DFT results

| crystal | space group | case | method | remark | result |
|---|---|---|---|---|---|
| β-MoB(1 1 1) surface | Cmcm, no. 63 | - | DFT (r2SCAN) | on (111), N next to Mo, H to B and Mo | ΔE‡_diss(NH₃*, r²SCAN) 1.51 eV; r2SCAN E_act for surface dissociation of NH₃ (gas-phase initial state) 0.40 eV; dissociative chemisorption energy of NH₃ with fragments on neighbouring sites at the r²SCAN level -0.89 eV; r2SCAN transition-state energy for NH₃ dissociation 0.396 eV |
| LaMgNi2Ge2 | P-3m1 | (01-12) surface | DFT (r2SCAN) | on (01−12), nearest to La and Ni | ΔE‡_diss(NH₃*, r²SCAN) 0.67 eV; r2SCAN transition-state energy for NH₃ dissociation -0.32 eV; dissociative chemisorption energy of NH₃ with fragments on neighbouring sites at the r²SCAN level -1.64 eV |
| Cu2GaAlO4 | P-3m1 | (10-10) surface | DFT (r2SCAN) | on (10−10), N next to Ga, H to O | ΔE‡_diss(NH₃*, r²SCAN) 1.05 eV; r2SCAN transition-state energy for NH₃ dissociation -0.002 eV |
| Mn₂Hf(101̄0) surface | P6₃/mmc, no. 194 | - | DFT (r2SCAN) | on the Mn side of (10−10), N next to Hf, H to Mn | ΔE‡_diss(NH₃*, r²SCAN) 0.94 eV; r2SCAN transition-state energy for NH₃ dissociation -0.247 eV |
| Sn₃La₆O₂(0 0 1) surface | I4/mmm, no. 139 | - | DFT (r2SCAN) | on (001), N next to La, H to La and Sn | ΔE‡_diss(NH₃*, r²SCAN) 1.11 eV; r2SCAN E_act for surface dissociation of NH₃ (gas-phase initial state) 0.28 eV; dissociative chemisorption energy of NH₃ with fragments on neighbouring sites at the r²SCAN level -0.25 eV; r2SCAN transition-state energy for NH₃ dissociation 0.283 eV |
| Sc6In2O | Fm-3m | (100) surface | DFT (r2SCAN) | on the Sc4O side of (100), next to Sc | ΔE‡_diss(NH₃*, r²SCAN) 0.72 eV; dissociative chemisorption energy of NH₃ with fragments on neighbouring sites at the r²SCAN level -2.78 eV; r2SCAN transition-state energy for NH₃ dissociation -0.194 eV |
| Al₄NiCa(0 0 1) surface | Pmma, no. 51 | - | DFT (r2SCAN) | on (001), N next to Ca, H to Al and Ca | ΔE‡_diss(NH₃*, r²SCAN) 0.81 eV; r2SCAN transition-state energy for NH₃ dissociation -0.008 eV |
| Ba3In3Al2 | Cmcm | (010) surface | DFT (r2SCAN) | on (010), N next to Ba, H to Ba and In | ΔE‡_diss(NH₃*, r²SCAN) 0.97 eV; r2SCAN E_act for surface dissociation of NH₃ (gas-phase initial state) 0.39 eV; dissociative chemisorption energy of NH₃ with fragments on neighbouring sites at the r²SCAN level -0.90 eV; r2SCAN transition-state energy for NH₃ dissociation 0.389 eV |
| In₄La₃Ge(1 0 1) surface | I4/mcm, no. 140 | - | DFT (r2SCAN) | on (101), N next to La, H to In and La | ΔE‡_diss(NH₃*, r²SCAN) 0.82 eV; r2SCAN transition-state energy for NH₃ dissociation -0.109 eV |
| In₂NbTi₃(0 1 0) surface | Cmmm, no. 65 | - | DFT (r2SCAN) | on the Ti2NbIn side of (010), N next to Nb and Ti, H to Ti | ΔE‡_diss(NH₃*, r²SCAN) 0.49 eV; r2SCAN transition-state energy for NH₃ dissociation -0.597 eV |
| CrB-type YbSi | Cmcm | (010) surface | DFT (r2SCAN) | on (010), N next to Yb, H to Si and Yb | ΔE‡_diss(NH₃*, r²SCAN) 0.80 eV; r2SCAN E_act for surface dissociation of NH₃ (gas-phase initial state) 0.01 eV; dissociative chemisorption energy of NH₃ with fragments on neighbouring sites at the r²SCAN level -0.60 eV; r2SCAN transition-state energy for NH₃ dissociation 0.014 eV |
| Bi₂La(0 2 1) surface | Cmcm, no. 63 | - | DFT (r2SCAN) | on (021), N next to La, H to Bi and La | ΔE‡_diss(NH₃*, r²SCAN) 1.74 eV; r2SCAN E_act for surface dissociation of NH₃ (gas-phase initial state) 0.88 eV; r2SCAN transition-state energy for NH₃ dissociation 0.883 eV |
| Zn₂EuSb₂(0001) surface | P3̄m1, no. 164 | - | DFT (r2SCAN) | on (0001), next to Zn | ΔE‡_diss(NH₃*, r²SCAN) 3.39 eV; r2SCAN E_act for surface dissociation of NH₃ (gas-phase initial state) 2.63 eV; r2SCAN transition-state energy for NH₃ dissociation 2.632 eV |
| HoCo2Ga3 | Cmcm | (100) surface | DFT (r2SCAN) | on the HoGa side of (100), N next to Ho, H to Ga and Ho | ΔE‡_diss(NH₃*, r²SCAN) 0.73 eV; r2SCAN transition-state energy for NH₃ dissociation -0.379 eV; dissociative chemisorption energy of NH₃ with fragments on neighbouring sites at the r²SCAN level -1.96 eV |
| Ga₃Cu₂Na(1 0 0) surface | Cmcm, no. 63 | - | DFT (r2SCAN) | on the NaGa side of (100), N nearest to Na, H to Ga | ΔE‡_diss(NH₃*, r²SCAN) 1.34 eV; r2SCAN E_act for surface dissociation of NH₃ (gas-phase initial state) 0.81 eV; r2SCAN transition-state energy for NH₃ dissociation 0.812 eV |
| Ti2CN | R-3m | (10-14) surface | DFT (r2SCAN) | on (10−14), N next to Ti, H to C and Ti | ΔE‡_diss(NH₃*, r²SCAN) 1.01 eV; r2SCAN E_act for surface dissociation of NH₃ (gas-phase initial state) 0.32 eV; r2SCAN transition-state energy for NH₃ dissociation 0.323 eV |